Calculated properties

1. kesterite AgCuZnSnSe4, praseodymium substitutional on silver, at the allowed chemical potentials that minimize its formation energy: r²SCAN+rVV10 with HSE06 band edges (remark: further charges may be stable) formation energy (EF = Eg/2) 2.50 eV
2. zircon-type O4PSc, point defect O_i: r²SCAN with HSE06 band edges (remark: further charges may be stable) (2+/+) thermodynamic transition level above the valence band edge 0.18 eV, (2+/+) thermodynamic transition level below the conduction band edge 6.52 eV, (+/0) thermodynamic transition level above the valence band edge 1.14 eV, (+/0) thermodynamic transition level below the conduction band edge 5.56 eV, (0/2-) thermodynamic transition level above the valence band edge 3.48 eV, (0/2-) thermodynamic transition level below the conduction band edge 3.21 eV